First-principles data

crystal & system & theory & remark & transition level above valence band (+1/-1) [eV] & transition level below conduction band (+1/-1) [eV] \\
\hline
C-type dysprosium sesquioxide & Ge on the Dy site, at (0, 0, 0), Wyckoff 8a & DD-RSH-CAM & 4f levels left out & 4.43 & 2.48 \\